Calculations on the fourth intermediate in the aqueous cleavage of the Si-O bond of SiF3-OSn(OH)3 (a cluster model of a silicate of Sn) by H3PO4 (3 further explicit waters, etchant at 1 mol/L, associative path; at this point: adduct) with ωB97M-V/SMD//B3LYP-D4 yield a WBI of the Si–O bond to the leaving group of 0.44, a net atomic charge of the silicon centre from intrinsic atomic orbitals of 1.94 e and a charge of the departing O atom in the intrinsic atomic orbital basis of -0.83 e.
Calculations on an O atom (bonded to H and C) of gaseous tert-butanol (tBuOH) (isolated molecule) with all-electron r2SCAN ΔSCF on r2SCAN+rVV10 geometries yield an oxygen 1s core-electron binding energy shift (ΔCEBE) from O bonded to 2 H in gaseous H$_2$O of -1.60 eV.
Calculations on c-ZnS:Br (F-43m) with Br_S on 6.25% of S sites, 1.6×10²¹ cm⁻³ (non-SOC calculation, ordered array of neutral impurities, host at its undoped r2SCAN lattice constants) with HSE06 on r2SCAN geometries (remark: not checked against measurements; the Fermi level is uncertain; the sampled k-points may miss some valleys) yield a Fermi level position above the CBM of 1.251 eV.
Calculations on gaseous GeF4(OH2) (name: aquatetrafluorogermanium) with G0W0@ωB97X-D3(BJ)//ωB97X-D3(BJ) (remark: not checked against measurements) yield a binding energy of occupied level 8, counted from the highest, with levels of like energy grouped of 20.7 eV, a binding energy of occupied level 9, counted from the highest, with levels of like energy grouped of 21.1 eV, a binding energy of occupied level 10, counted from the highest, with levels of like energy grouped of 34.6 eV, a binding energy of occupied level 11, counted from the highest, with levels of like energy grouped of 36.7 eV and a binding energy of occupied level 12, counted from the highest, with levels of like energy grouped of 37.5 eV.
With DFT (r2SCAN), we obtain for F migration by the interstitial mechanism in Nb (Im-3m) (at the highest saddle for diffusion in three dimensions, F next to 4 Nb) an energy ħω of the lower of the two F modes transverse to the diffusion path (frozen lattice) of 54 meV and a higher F vibrational frequency ħω normal to the jump path in a rigid host lattice of 54 meV.
Calculations on a Ga atom (with a share of the trapped electrons; neighbours O at 1.89, 1.89 and 1.90 Å; nearest metal Zn at 2.51 Å; 3.22 Å from the defect) at interstitial H (charge -1; as a hydroxyl; nearest metals Zn at 2.5 Å, Ga at 2.5 Å, Zn at 2.5 Å, Ga at 2.6 Å and Ga at 3.0 Å) in amorphous ternary oxide containing gallium and zinc in a mole ratio of 1 to 1 with HSE06 on r2SCAN geometries (remark: such values missed their lab check; a learned potential made the glass; metals trap two of the electrons; includes a lasting rearrangement of the glass) yield a nuclear quadrupole coupling constant C_Q of ⁷¹Ga of -13.9 MHz and a η (EFG) of 0.43.
Calculations on the gas-phase reaction MoO$_2$(NH$_2$)Cl + NH$_3$ → MoO$_2$(NH$_2$)$_2$ + HCl with transition-state theory with Eckart tunneling on r2SCAN-D4//ωB97X-D3(BJ) (remark: the same calculation in ωB97M-V missed its lab check on rates) yield a log10(k$_∞$/cm³ molecule⁻¹ s⁻¹) at 100 °C of -20.4, a log10(k$_∞$/cm³ molecule⁻¹ s⁻¹) at 200 °C of -18.9, a log10(k$_∞$/cm³ molecule⁻¹ s⁻¹) at 300 °C of -17.9 and a log10(k$_∞$/cm³ molecule⁻¹ s⁻¹) at 400 °C of -17.1.
Calculations on an O atom (bonded to 2 In and 1 Zn; 3.62 Å from the defect) at interstitial H (charge +1; as a hydroxyl; nearest metals Ga at 2.3 Å, Zn at 2.3 Å, Zn at 2.7 Å, Ga at 2.8 Å and In at 3.0 Å) in InGaZnO$_4$ (amorphous, low density, 5.53 g/cm³) with DFT (r2SCAN) (remark: such values missed their lab check; a learned potential made the glass) yield a C_Q (e²qQ/h) of ¹⁷O of 5.85 MHz and a η (EFG) of 0.82.
With binary-encounter-Bethe (BEB) theory on G0W0 levels//ωB97X-D3(BJ), we obtain for gaseous SiCl2(SMe2) (name: dichloro(dimethyl sulfide)silicon) (remark: not checked against measurements) an electron impact energy at maximum σ$_{ion}$ of 64 eV.
Calculations on an O atom (bonded to 3 Ga; 2.29 Å from the defect) at interstitial H (charge -1; as H on metal; nearest metals Ga at 1.6 Å, Ga at 2.8 Å, Ga at 2.9 Å, Ga at 3.0 Å and Ga at 3.2 Å) in amorphous form of Ga$_2$O$_3$ with DFT (r2SCAN) (remark: such values missed their lab check; a learned potential made the glass; usually not the lowest form at this charge) yield a C_Q (e²qQ/h) of ¹⁷O of 5.55 MHz and a η (EFG) of 0.87.
Calculations on the C-Hf pair ($\mathrm{C_{N}}$–$\mathrm{Hf_{Al}}$) in aluminum nitride (charge +1, spin 1/2, about C3v symmetry, nucleus: Al with 4 N at 1.88 to 1.95 Å, 7.05 Å from the atom with the most spin) with r2SCAN on HSE06 geometries yield a ²⁷Al nuclear quadrupole coupling constant (NQCC) of 4.97 MHz and a Voronoi spin population of the atom of 0.001 electrons.
With LAK on r2SCAN geometries, we obtain for an O atom (bonded to 2 Ga and 1 Zn; 3.76 Å from the defect) at an O vacancy (charge +2; the missing O was bonded to 1 In, 2 Ga and 1 Zn; nearest metals In at 2.1 Å, Zn at 2.3 Å, Ga at 2.4 Å, Ga at 2.4 Å and In at 2.8 Å) in amorphous InGaZnO_x (In/Ga/Zn molar ratio 1/3/2) (remark: such values missed their lab check; a learned potential made the glass) a C_Q (e²qQ/h) of ¹⁷O of -4.54 MHz.
With RPBE//rev-vdW-DF2, we obtain for Ru(PhEt)(chd) adsorbed on Ru(10-15) precovered with 5.9 CO per nm² (1.69 nm² cell, PhEt: ethylbenzene, chd: 1,3-cyclohexadiene) (remark: the same calculation in rev-vdW-DF2 missed its lab check on clean surfaces; a bond is so stretched that an adsorbate may be little more than its pieces; an adsorbate's ring lies on the surface, and has nearly left its metal; an adsorbed state may be short-lived) a change in adsorbate binding energy from the clean surface (positive = weakened, negative = strengthened) of 2.97 eV.
With transition-state theory with Eckart tunneling on ωB97M-V//ωB97X-D3(BJ), we obtain for the gas-phase reaction Hf(CH3O)(MeCp)2(CH3) + cyclo[CH2SiH2CH2SiH2] → Hf(CH2SiH2CH2SiH2OCH3)(MeCp)2(CH3) (second reactant: a molecular model of a carbosilane ring of two Si; surface modeled: a low-k organosilicate) (remark: not checked against measurements; part of the path wasn't followed, so the barrier may be higher) a log10 P$_{rxn}$ (per collision, T = 100 °C, high-pressure limit) of -18.9, a log10 P$_{rxn}$ (per collision, T = 200 °C, high-pressure limit) of -16.6, a log10 P$_{rxn}$ (per collision, T = 300 °C, high-pressure limit) of -15.1 and a log10 P$_{rxn}$ (per collision, T = 400 °C, high-pressure limit) of -14.1.
With r2SCAN-D4//ωB97X-D3(BJ), we obtain for the pre-reaction complex of the gas-phase protolysis RuCl4 + (CH3)2NNH2 → Ru(CH3N(CH3)NH)Cl3 + HCl (multiplicity: singlet) (remark: not checked against measurements; a ground state's spin is unsure) an enthalpy relative to the separated reactants at 298 K of -118.6 kJ/mol.
Calculations on one He atom in amorphous Hf2Si2O5N2 (at one cell's bottleneck, in a ring of 2 Hf, 2 Si, 1 N and 3 O atoms, centred 1.87 Å from the nearest atom of the undisturbed glass, closest contact He to O 2.06 Å) with r2SCAN+rVV10 (remark: a learned potential made the glass) yield a length of the jump through the saddle point of 5.9 Å, a largest net atomic displacement in the glass network on barrier crossing of 0.1 Å, an E$_{TS}$ − E(shallower site) for that single hop at coarser settings of 1.10 eV and an energy barrier for that single jump from its lower-energy side at coarser settings of 1.42 eV.
With HSE06 on r2SCAN geometries, we obtain for MgZnO2 (Pmc21) with Sn on 12.5% of the Zn sites (2.6×10²¹ cm⁻³) (ordered alloy, periodic array of neutral dopants, at the undoped r2SCAN lattice, no spin-orbit coupling) (remark: not checked against measurements; the host is distorted throughout the cell) a calculated band centre of the second-lowest impurity band in the band gap above the VBM of 1.96 eV, a calculated minimum energy of the second-lowest defect band within the gap, measured from the valence-band edge of 1.51 eV, a calculated upper edge of the second-lowest in-gap impurity band relative to the VBM of 2.09 eV, a filling fraction of the second-lowest in-gap impurity band of 100 %, a share on Sn of the second-lowest impurity band in the gap of 32 % and a Sn-neighbor share of the second-lowest in-gap impurity band of 49 %.
With TASK on r2SCAN geometries, we obtain for cubic SrTiO3 (Pm-3m) with H on 4.17% of the O sites (2.1×10²¹ cm⁻³) (periodic array of neutral dopants, at the undoped r2SCAN lattice, no spin-orbit coupling) (remark: not checked against measurements) a height of the Fermi level above the conduction band bottom in the undoped crystal with the same free-electron density and a uniform neutralising background of 0.210 eV.
With DFT (r2SCAN), we obtain for Cu diffusion along the coincidence interface of Ru(0001) with bcc Ta(110) (matched at 6:5 surface cells, rotated by 19.5°, Ta strained by 0.2% and -1.8%) (remark: this method missed its lab check; an idealized interface; metastable, as the host can rebuild around the defect; may depend on the cell's width) an activation energy difference relative to bulk diffusion, along the easiest direction of -1.15 eV and an effective boundary activation energy with segregation, Q$_{gb}$ + E$_{seg}$, minus the bulk activation energy (lowest-Q direction) of -1.66 eV.
With RPBE, we obtain for germanium telluride (R3m) (polar rhombohedral structure, shear along [10$\bar{1}$1] on (01$\bar{1}$$\bar{1}$), other stresses fully relaxed) (remark: not checked against measurements; the functionals may not fail in the same way; the crystal gives way abruptly) an engineering shear strain at peak shear stress of 4.8 %.
Calculations on the reaction 1/2 O2(g) → O(surface) on initially clean Ag(111) after adsorption of 20.8 O atoms per nm² (0.86 nm² surface cell) with rev-vdW-DF2//r2SCAN+rVV10 (remark: r2SCAN+rVV10 missed its lab check; a rebuilt layer, which a real surface needn't reach; the slab may be too thin) yield a mean ΔE$_{rxn}$ from zero up to this coverage of -0.38 eV and a coverage-averaged reaction energy, 13.9 nm⁻² → this coverage of -0.31 eV.
Calculations on gaseous Ir(O2CH)3 (name: tris(formato)iridium) with binary-encounter-Bethe (BEB) theory on G0W0 levels//ωB97X-D3(BJ) (remark: not checked against measurements) yield an electron-impact TICS at 70 eV of 21.3 Å², an electron-impact TICS at 100 eV of 21.7 Å², an electron-impact TICS at 200 eV of 18.4 Å², an electron-impact TICS at 500 eV of 11.5 Å² and an electron-impact TICS at 1000 eV of 7.11 Å².
With DD-RSH-CAM, we obtain for Ga-site Ru ($\mathrm{Ru_{Ga}}$) in Al$_3$GaP$_4$ (P$\bar{4}$3m) (alloy with an ordered atomic arrangement) (remark: less sure for a partly filled d or f shell) a (+/0) CTL above the VBM of 1.07 eV, a (+/0) CTL below the CBM of 1.39 eV, a (0/−) CTL above the VBM of 1.75 eV and a (0/−) CTL below the CBM of 0.71 eV.
With RPBE//r2SCAN+rVV10, we obtain for the etch step *TiF + HF(g) → *TiF-F + H (on 1 O) (HF splitting its H-F bond; once the site has reacted with 1 HF) on pristine rutile TiO$_2$(110) (1.15 nm² surface cell) (remark: not checked against measurements; sensitive to the slab's thickness) a binding energy of the reactant on the surface before reaction (negative if bound) of -0.22 eV and a ΔE$_{rxn}$ (separated reactants → product) of -0.05 eV.
With hybrid DFT (HSE06), we obtain for the Hf-Mg pair ($\mathrm{Hf_{In}}$–$\mathrm{Mg_{In}}$) in cubic indium oxide (charge +1, spin 1/2, on the In site with 6 O at a mean 2.18 Å and the In site with 6 O at a mean 2.19 Å, about C1 symmetry, nucleus: In with 5 O at 2.09 to 2.19 Å, 2.58 Å from the atom with the most spin) (remark: the isotropic part lacks core polarization) an A$_{iso}$(¹¹⁵In) of -215 MHz and an anisotropic ¹¹⁵In hyperfine interaction constant b (A∥ = a + 2b) of 1.70 MHz.
Calculations on the reaction Mo(CH2CHCH2)(CO)2* → Mo(CH2CHCH2)(CO)* + CO* on Mo(111) with r2SCAN+rVV10//rev-vdW-DF2 (remark: the same calculation in rev-vdW-DF2 missed its lab check; the top lies below the separated reactants or products) yield an energy barrier for the surface reaction from the adsorbed initial state of 0.08 eV.
Calculations on Hf-site Sn ($\mathrm{Sn_{Hf}}$) in hafnium silicate (I4$_1$/amd) (total magnetization (μB): 0 for q = 0, 1 for q = -1) with hybrid DFT (HSE06) (remark: one charge is never the lowest (negative U); such barriers missed their lab check, and real ones can be far lower) yield a ΔE$_b$ for electron capture, q = 0 (classical, from potential energy curves along the configuration coordinate) of 0.08 eV and an electron capture barrier from Marcus theory (initial charge state 0) of 0.07 eV.
With HSE06-D3(BJ)//r2SCAN+rVV10 with a CCSD(T) cluster correction, we obtain for the etch step (*N)2(*NH)GeF + HCl(g) → (*N)2GeClF···*NH2 (HCl adding across the Ge-N back bond (to *NH); Ge in place of the reacting Si atom) on β-phase Si$_3$N$_4$ (0001) surface functionalized with NH$_2$ at 6.0 groups/nm² and NH at 6.0 groups/nm² (1.50 nm² surface cell) (remark: r2SCAN+rVV10 missed its lab check on barriers; a higher saddle may lie on the way; a proton is already shared or passed in the adsorbed state) an energy barrier from the adsorbed reactants to the transition state of 1.37 eV.
With RPBE on r2SCAN geometries, we obtain for an extra Bi atom in amorphous Ti38B25N37 (relaxed from the largest voids, mean over sites) (remark: the same calculation in r2SCAN missed its lab check; a learned potential made the glass; other atoms move most in some hops; single hops understate the barrier to diffusion) an energy barrier of the most facile single hop of 2.78 eV and an insertion energy at the transition state of the easiest hop, with respect to bulk Bi of 6.20 eV.
With DFT (r2SCAN), we obtain for a Zn atom (bonded to 4 O; 2.35 Å from the defect) at interstitial H (charge -1; as H on metal; nearest metals In at 1.8 Å, In at 2.1 Å, Zn at 2.2 Å, Zn at 2.4 Å and Zn at 3.2 Å) in amorphous In-Ga-Zn oxide (In:Ga:Zn = 1:1:4) (remark: such values missed their lab check; a learned potential made the glass; usually not the lowest form at this charge) a QCC C_Q for Zn-67 of -18.6 MHz and a η (EFG) of 0.73.
Calculations on the recoil ejection of AlF from the surface of rearranged form of amorphous Al2O3 with F, then modified (O replaced by 2 F: 0.9 per nm²) (E$_{kick}$ = 27.5 eV away from the surface along its normal, on AlF as a whole incl. bridging ligands, single run, 3 Al-O, 1 Al-F and 1 F-Al anchoring bonds, Al 3.95 Å below the topmost atom, 1.11 nm² cell, 0 K) with r2SCAN molecular dynamics (remark: a learned potential made the glass) yield a spin magnetic moment within the atom-centered spheres of the AlF at 56.03 fs into the trajectory of 0.36 μ_B, a spin magnetic moment within the atom-centered spheres of the AlF at 69.13 fs into the trajectory of 0.30 μ_B, a spin magnetic moment within the atom-centered spheres of the AlF at 82.38 fs into the trajectory of 0.25 μ_B, a spin magnetic moment within the atom-centered spheres of the AlF at 97.37 fs into the trajectory of 0.19 μ_B and a spin magnetic moment within the atom-centered spheres of the AlF at 114.3 fs into the trajectory of 0.13 μ_B.
With a mean-field microkinetic model on RPBE//rev-vdW-DF2 (worse than guessing on published processes), we obtain for two-step platinum thermal ALD on a Pt(111) substrate with a Pt(CH$_3$)$_2$(COD)–HCHO pulse sequence (doses: 10 Pa for 2 s then 100 Pa for 10 s, with 5 s purges, cod: 1,5-cyclooctadiene) (remark: this model missed its lab check; the precursor already loosens a ligand as it lands; the model has no sink for the precursor's carbon, so any that stays limits growth; no growth of Pt; that may be false, as this functional puts deposition too far uphill) a net Pt gain per ALD cycle at a substrate temperature of 100 °C of 0.00 atoms/nm², a net Pt gain per ALD cycle at a substrate temperature of 200 °C of 0.00 atoms/nm², a net Pt gain per ALD cycle at a substrate temperature of 300 °C of 0.00 atoms/nm² and a net Pt gain per ALD cycle at a substrate temperature of 400 °C of 0.00 atoms/nm².